DFT results

| formula | symmetry | theory | result |
|---|---|---|---|
| Y2CF | P2/m | DFT (r2SCAN) | elastic constant C46 7.9 GPa |
| Sr4Sn5Si2 | P2/m | DFT (r2SCAN) | bulk modulus B_0 40 GPa |
| Y2PdPt3Al4 | P-4m2 | DFT (r2SCAN) | bulk modulus B_0 131 GPa |
| SrCaAg2As2 | P-3m1 | DFT (r2SCAN) | elastic constant C11 136 GPa; elastic constant C12 56.2 GPa; elastic constant C13 26.3 GPa; elastic constant C33 71.9 GPa; elastic constant C44 28.8 GPa; elastic constant C14 5.8 GPa |
| NaGaP | C2/m | r²SCAN + spin-orbit coupling | valence-band spin splitting 0.00 meV; valence-band spin-splitting coefficient α 0.00 eV Å; conduction-electron spin splitting 0.00 meV; SOC-induced spin-splitting parameter α (conduction band) 0.00 eV Å |
| LaAuZn3 | Cmcm | DFT (r2SCAN) | smallest zinc–zinc separation d_min 2.53 Å; Au–Zn nearest-neighbor distance 2.56 Å; La–Au nearest-neighbor distance 3.24 Å |
| KPdPu2Se4 | Cmcm | r²SCAN+rVV10 | cell volume per atom 26 Å³ per atom |
| Ni(N2H4)3(NO3)2 | P-3c1 | r²SCAN+rVV10 | electric field gradient (EFG) V_zz at nickel nuclei 0.50 ×10²¹ V/m²; η of the EFG at Ni 0.00; Ni quadrupolar coupling constant C_Q (absolute value) 1.94 MHz; frequency of the uppermost Ni NQR line 0.971 MHz; electric field gradient (EFG) V_zz at oxygen nuclei 21.5 ×10²¹ V/m²; η of the EFG at O 0.84 |